First-principles data

With GGA-PBE, we obtain for CaMnO2 [C2/m, #12] (-0.8% biaxial strain in the (001) plane) a longest Mn–neighbour distance in the first coordination sphere of 2.278 Å and an out-of-plane strain ε_⊥ for the (001) orientation of 0.555 %.
Calculations on FeB-type MnB [Pnma] (-1% uniaxial strain along [100]) with GGA-PBE yield a longest Mn–neighbour distance in the first coordination sphere of 2.230 Å and an average lateral strain of 0.253 %.
Calculations on Mn3Ni3Sn2 [Pm] (+1.2% uniaxial strain along [100]) with GGA-PBE yield a longest Mn–neighbour distance in the first coordination sphere of 3.019 Å and an average lateral strain of -0.365 %.
Calculations on MnCoPtPd [Pmm2, #25] (-1.5% uniaxial strain along [100]) with GGA-PBE yield a longest Mn–neighbour distance in the first coordination sphere of 2.784 Å and an average lateral strain of 0.398 %.
With GGA-PBEsol, we obtain for BeVMn [Ama2, #40] a longest Mn–neighbour distance in the first coordination sphere of 2.661 Å.
Calculations on MnFeNi2P2 [Pmn2_1, #31] (+1% uniaxial strain along [100]) with GGA-PBE yield a longest Mn–neighbour distance in the first coordination sphere of 2.389 Å and an average lateral strain of -0.349 %.
With GGA-PBE, we obtain for MnFe4Ni11 [Cm, #8] (+1.2% biaxial strain in the (010) plane) a longest Mn–neighbour distance in the first coordination sphere of 2.603 Å and an out-of-plane strain ε_⊥ for the (010) orientation of -1.470 %.
Calculations on MnPtTe2 [Imm2, #44] (+2.4% biaxial strain in the (001) plane) with GGA-PBEsol yield a longest Mn–neighbour distance in the first coordination sphere of 2.837 Å and an out-of-plane strain ε_⊥ for the (001) orientation of -2.683 %.
With GGA-PBE, we obtain for MoMn3O8 [P2/m, #10] (+2% biaxial strain in the (001) plane) a longest Mn–neighbour distance in the first coordination sphere of 1.988 Å and an out-of-plane strain ε_⊥ for the (001) orientation of -2.074 %.
With GGA-PBE, we obtain for PrMnCo [Ima2, #46] (-1.2% biaxial strain in the (001) plane) a longest Mn–neighbour distance in the first coordination sphere of 2.576 Å and an out-of-plane strain ε_⊥ for the (001) orientation of 1.452 %.
With GGA-PBE, we obtain for orthorhombic MnNiGe [Pnma, #62] (+2.4% uniaxial strain along [010]) a longest Mn–neighbour distance in the first coordination sphere of 3.208 Å.
With GGA-PBEsol, we obtain for Mg2MnSe3 [C2/m, #12] (-1% biaxial strain in the (100) plane) a longest Mn–neighbour distance in the first coordination sphere of 2.674 Å and an out-of-plane strain ε_⊥ for the (100) orientation of 0.698 %.
With GGA-PBE, we obtain for Mn2IrCu [Pmmm, #47] a longest Mn–neighbour distance in the first coordination sphere of 2.724 Å.
With GGA-PBE, we obtain for CdMnTe2 [Cmmm] (-1% biaxial strain in the (100) plane) a longest Mn–neighbour distance in the first coordination sphere of 2.968 Å and an out-of-plane strain ε_⊥ for the (100) orientation of 0.786 %.
Calculations on Mn2Fe2N [Cmmm] (-1.5% uniaxial strain along [001]) with GGA-PBEsol yield a longest Mn–neighbour distance in the first coordination sphere of 1.933 Å and an average lateral strain of 0.343 %.
Calculations on Cu3Mn [Pmmm] (-1.5% biaxial strain in the (001) plane) with GGA-PBEsol yield a longest Mn–neighbour distance in the first coordination sphere of 2.588 Å and an out-of-plane strain ε_⊥ for the (001) orientation of 1.218 %.